DFT results

r²SCAN+rVV10 gives the SiH₄/β-Si₃N₄(0001) adsorption system, bare surface (coverage 0.67 per nm², intact) (remark: the surface is metastable, as it has a lower form; at best metastable, as a reacted form is lower in r2SCAN+rVV10) a shortest bond from adsorbate H to surface Si of 1.64 Å and a largest change in Si-H bond length on adsorption of 0.095 Å.